Calculated properties

A neutral native silver interstitial in Ag₁₁CuSn₃Sb (Pmm2, orthorhombic) (32-atom cell, from the pure elements) was studied in SevenNet-l3i5 (machine-learned potential), where its formation energy equals 1.1 eV.